First-principles data

Compound & Symmetry & Case & Functional & Isomer shift against Ir metal (Ir) [mm/s] \\
\hline
Mg6IrPt5 & P2/m & 193Ir Mössbauer spectrum & r2SCAN & -0.39 \\
orthorhombic IrSrSi & Cmce & 193Ir Mössbauer resonance & r2SCAN & 0.88 \\
LaFeIrO6 & P312 & 193Ir Mössbauer spectrum & r2SCAN & 0.78 \\
Ti3RhIr2 & P4/mmm & 193Ir Mössbauer spectrum & r2SCAN & 1.35 \\